Calculated properties

When one CO2 molecule in amorphous As2Se3 (at one cell's lowest site, centred 2.37 Å from the nearest atom of the undisturbed glass, closest contact O to As 2.97 Å) is calculated with PBE0-D3(BJ) on r2SCAN+rVV10 geometries (remark: not checked against measurements; a learned potential made the glass), the solution energy (from the free gas, negative if bound) is -0.10 eV.
When hafnium incorporated on the gallium sublattice adjacent to nitrogen incorporated on the oxygen sublattice in β-Ga₂O₃ (charge 0, on the O site with 4 Ga at 1.87 to 2.07 Å and the Ga site with 6 O at 1.94 to 2.07 Å, atom: Ga with 5 O at 1.93 to 2.26 Å and 1 N at 1.95 Å, 1.9 Å from the defect) is calculated with PBEsol ΔSCF on r2SCAN geometries (remark: such values missed their lab check, which had only other elements), the core-level Ga 2p binding-energy shift (relative to the same site in the perfect crystal) is -0.29 eV and the core-level Ga 2p binding-energy shift (relative to the mean over Ga's sites in the perfect crystal) is -0.36 eV.
When single Sc atom on freestanding monolayer 1H-MoTe₂ with an O_Te substitutional defect in the upper face is calculated with HSE06+rVV10 on r2SCAN+rVV10 geometries (remark: not checked against measurements; the highest hop lies on one face, not in the crossing; at its deepest site the atom has taken the place of one Mo, which it pushed off), the barrier to pass through the sheet from its deepest site is 3.84 eV.
When a Zn atom (bonded to 5 O; 3.74 Å from the defect) at an O vacancy holding one H (charge -1; as H on metal; the missing O was bonded to 1 Ga and 3 Zn; nearest metals Zn at 1.7 Å, Ga at 1.9 Å, Zn at 1.9 Å, Zn at 2.0 Å and Zn at 3.5 Å) in gallium zinc oxide (amorphous, 1 Ga per 2 Zn) is calculated with LAK on r2SCAN geometries (remark: such values missed their lab check; a learned potential made the glass; it may ionize in a larger cell; metals trap two of the electrons, and in HSE06 such forms are almost never as stable as charge +1), the quadrupole coupling C_Q of ⁶⁷Zn is 33.3 MHz.
When an N atom (in C8H24N4Ta; bonded to 2 C and Ta; accepting an H bond from N; one of 4 alike) of the adsorbed product of the step N-H* + Ta(NMe2)5 → N-Ta(NMe2)4* + HNMe2 on TiN(111), with a full layer of NH in the places of the next N (coverage 1.08 per nm²) is calculated with RPBE ΔSCF on r2SCAN+rVV10 geometries (remark: its lab check passed, but had no case like this; an idealized termination; the product may have lower forms; the hole is probably overscreened in this small cell), the core-level N 1s binding energy (from the Fermi level, calibrated to one measured line) is 398.31 eV and the core-level N 1s binding-energy shift (relative to the substrate's own line) is 1.09 eV.
We ran DD-RSH-CAM on interstitial carbon in Al₇BN₈ in Cm (an ordered alloy) and found that its distance from the C atom to its nearest neighbour, N (charge +1) is 1.24 Å.
When Ir on Mg's site in MgZnO2 in Pmc21 (an ordered alloy) is calculated with DD-RSH-CAM (remark: a further charge may be stable), the highest stable charge is 3 e and the lowest stable charge is -1 e.
We ran transition-state theory on RPBE with r2SCAN+rVV10's prefactor on Y_1 on Al(111) (remark: the same calculation in r2SCAN+rVV10 missed its lab check on barriers; only a scale, as the barrier is under 3 kT) and found that its rate per path of hopping in the easiest direction (250 °C) is 1e+11 s⁻¹ and its rate per path of hopping in the easiest direction (400 °C) is 1.9e+11 s⁻¹.